First-principles data

Co3Pd (space group Pmmn, orthorhombic) was studied in EAM (force field), where its compression modulus equals 179 GPa.
Within MACE-MPA-0 (machine-learned potential), YbAg2P2 (space group P-3m1, trigonal) is found to have a compression modulus of 70 GPa.
Within MACE-MPA-0 (machine-learned potential), La2NiGa4Ge2 (space group I4/mmm, tetragonal) is found to have a compression modulus of 65 GPa.
K2InH5 (space group P4/mmm, tetragonal) was studied in DFT-PBEsol, where its compression modulus equals 18 GPa.